Compound, Symmetry, System, lab value, Theory, Remark, Result
Cu₆Ge, #148, -, -, DFT-r2SCAN, -, volume 11.9 Å³/atom
BeHfB₄, #65, -, -, r²SCAN+rVV10, -, surface energy of the lowest termination of the easiest face 2.29 J/m²; work function of the lowest termination of the easiest face 4.66 eV
AlZr₂C MAX phase, -, -, density 5.3 g/cm³ (theoretical density from lattice parameters), r²SCANh, -, density 5.31 g/cm³; energy above competing phases 42 meV/atom
CaMg2N2, P-3m1, -, -, "r²SCAN+U, scaled to measurement", "relaxed in a mixed state, so perhaps too high", energy of Mn²⁺'s emission from r2SCAN+U 1.96 eV
Ca2GaGeN, P21/m, -, -, DFT-r2SCAN, -, energy of the cheapest swap of two unlike atoms 0.86 eV
MgPt2, Fd-3m, -, -, DFT-r2SCAN, -, magnetic moment 0.00 μB/atom
Rb2AsS3, C2/m, neutral S vacancy, -, DFT-r2SCAN, -, change of the net moment by a vacancy 0.00 μB
Sc3Te, Cmcm, -, -, r²SCAN+rVV10, the magnetic order is undecided, magnetic moment 0.24 μB/atom
bismuth orthoborate (BiBO₃), #14, -, -, DFT-r2SCAN, -, Fröhlich coupling α of the holes 3.19; binding of the holes' large polaron 181.2 meV; mass of the holes' large polaron 2.442 mₑ; electronic permittivity behind the polarons 4.20; static permittivity behind the polarons 17.2; mean energy of the longitudinal polar phonons 54 meV
Zr₃MgN, #221, -, -, DFT-r2SCAN, -, formation energy -0.80 eV/atom
Al2SnTe, I-42d, -, -, r²SCAN+rVV10, -, formation energy -0.14 eV/atom
Cu2ZnSiSeS3, Cm, -, -, DFT-r2SCAN, -, density 4.41 g/cm³; energy above competing phases 10 meV/atom; cohesive energy 3.79 eV/atom
antiperovskite SnY₃C(210), -, -, -, DFT-r2SCAN, -, work function 3.14 eV
Sc₆Sb₅Te, #12, S at an interstitial site, -, r²SCAN+rVV10, -, volume that one added S atom takes up 28.0 Å³; change of the cell's net moment with one S atom added 0.00 μB
MnSr₂Si₂O₇, #113, -, -, DFT-HSE06, -, calculated least direct gap 4.38 eV; density 3.86 g/cm³; energy above competing phases -14 meV/atom
Cd₄TeS₃, #215, -, -, DD-r²SCANH with spin-orbit coupling, -, calculated band gap 1.87 eV